ordered Cd₀.₇₅Zn₀.₂₅S (P4̄3m), (1 1 0)-oriented surface; r2SCAN; adsorption energy of the undissociated H₂ molecule with the r²SCAN meta-GGA: -0.12 eV